First-principles data

According to r2SCAN, the neutral point defect Cu_{i} in InGa4AsSb4 (Cm) (relative to the pure elements, supercell of 30 atoms) (remark: doubtful) has a defect formation energy of 1.6 eV. According to mBEEF, the neutral point defect B_{i} in RuRhAl12 (Amm2) (relative to the pure elements, supercell of 28 atoms) (remark: doubtful: it includes the strain energy of another functional's geometry) has a defect formation energy of 1.3 eV. At the revTPSS level, a neutral Rh-on-Sb antisite in Nb2Rh2InSb (I-42d) (24-atom cell, from the pure elements) (remark: doubtful: it includes the strain energy of another functional's geometry) shows a defect formation energy of 4.1 eV. According to PBEsol, the neutral point defect V_{Te} (site 2 of 3) in Zn8SSe4Te3 (Pm) (relative to the pure elements, supercell of 32 atoms) has a defect formation energy of 2.8 eV. According to HSE06, a neutral Ga vacancy (site 1 of 2) in InGa3N4 (Pmm2) (32-atom cell, from the pure elements) (remark: doubtful: it includes the strain energy of another functional's geometry) has a defect formation energy of 7.7 eV. According to PET-MAD-S 1.6 (machine-learned potential), a neutral S-on-Te antisite (site 3 of 4) in Cd6HgS3Te4 (R3m) (42-atom cell, from the pure elements) has a defect formation energy of -0.4 eV. According to r²SCAN+rVV10, a neutral Cr interstitial in MgCrF6 (P312) (24-atom cell, from the pure elements) (remark: doubtful: it includes the strain energy of another functional's geometry) has a defect formation energy of -6.6 eV. At the r2SCAN level, the neutral point defect V_{Al} in FeAlO4 (I41md) (relative to the pure elements, supercell of 36 atoms) (remark: not the ground state) shows a defect formation energy of 12.7 eV. According to SCAN+rVV10, a neutral Ba interstitial in Ba2BiNbO6 (R3) (30-atom cell, from the pure elements) (remark: doubtful: it includes the strain energy of another functional's geometry) has a defect formation energy of 1.3 eV. At the mBEEF level, a neutral O vacancy (4-fold site) in Sr2IrInO6 (C2/m) (30-atom cell, from the pure elements) (remark: doubtful: it includes the strain energy of another functional's geometry) shows a defect formation energy of 3.5 eV. According to BEEF-vdW, the neutral point defect Zn_{Ga} in TiAuZnGa (Pmmm) (relative to the pure elements, supercell of 32 atoms) (remark: doubtful: it includes the strain energy of another functional's geometry) has a defect formation energy of 0.4 eV. At the MACE-MPA-0 (machine-learned potential) level, the neutral point defect V_{Nb} in Hf2Ta2NbC5 (I4/mmm) (relative to the pure elements, supercell of 50 atoms) shows a defect formation energy of 5.3 eV. At the LDA level, the neutral point defect V_{S} in BeZnS2 (I-42d) (relative to the pure elements, supercell of 32 atoms) (remark: doubtful: it includes the strain energy of another functional's geometry) shows a defect formation energy of 4.3 eV. According to PBEsol, the neutral point defect V_{Ba} in Ba2AuAg3Sn4 (P-4m2) (relative to the pure elements, supercell of 30 atoms) (remark: doubtful: it relaxed to a cell whose proportions differ from the given one's by over 8%) has a defect formation energy of 3.7 eV. At the SCAN+rVV10 level, a neutral Se-on-S antisite (site 1 of 4) in Sn5S8Se2 (P-3m1) (45-atom cell, from the pure elements) (remark: doubtful: it includes the strain energy of another functional's geometry) shows a defect formation energy of 0.3 eV. According to LDA, the neutral point defect V_{P} (site 1 of 2) in In5N3P2 (R3m) (relative to the pure elements, supercell of 30 atoms) (remark: doubtful: it includes the strain energy of another functional's geometry) has a defect formation energy of 0.7 eV. At the HSE06 level, the neutral point defect Ga_{Cu} in Ti2Co2Cu2GaAl (P-4m2) (relative to the pure elements, supercell of 32 atoms) (remark: doubtful: it includes the strain energy of another functional's geometry) shows a defect formation energy of -0.1 eV. At the r²SCAN+D3(BJ) level, the neutral point defect Ti_{Hf} in Hf2TiV2Se10 (P-3m1) (relative to the pure elements, supercell of 45 atoms) (remark: doubtful: it includes the strain energy of another functional's geometry) shows a defect formation energy of 0.7 eV. At the r²SCAN+rVV10 level, the neutral point defect Ga_{In} (site 2 of 5) in In5GaP2As4 (P3m1) (relative to the pure elements, supercell of 36 atoms) shows a defect formation energy of -0.2 eV. At the HSE06 level, the neutral point defect F_{i} in Ga5Al3P5As3 (P1) (relative to the pure elements, supercell of 32 atoms) (remark: doubtful: it includes the strain energy of another functional's geometry) shows a defect formation energy of -1.9 eV. At the PBEsol level, a neutral Fe vacancy (next to 1 Co, 4 Fe and 3 Ni) in Fe6CoNi (R-3m) (32-atom cell, from the pure elements) shows a defect formation energy of 1.8 eV. At the HSE06 level, a neutral Zn vacancy in Pt9Pd2Zn (P4/mmm) (48-atom cell, from the pure elements) (remark: doubtful: it includes the strain energy of another functional's geometry) shows a defect formation energy of 2.6 eV. According to HSE06, a neutral B vacancy in Hf3BSe3 (P21/m) (28-atom cell, from the pure elements) (remark: doubtful: it includes the strain energy of another functional's geometry) has a defect formation energy of 2.9 eV. According to PBEsol, the neutral point defect La_{i} in La3CuO6 (Cmc21) (relative to the pure elements, supercell of 40 atoms) (remark: doubtful) has a defect formation energy of -5.8 eV.